Compound	Space group	Theory	Volume-normalised absorption cross-section of a small spherical particle in water over 400–700 nm [μm²/μm³]	Volume-normalised absorption cross-section of a small spherical particle in water over 700–1350 nm [μm²/μm³]
CaPt3P	P4mm	DFT (r2SCAN)	17	4.2